According to HISS+SOC, the tetragonal Au2MgCa(1 1 0) surface (P4/mmm, No. 123) (9.7 Å thick layer) has a theoretical energy band gap of 0.00 eV.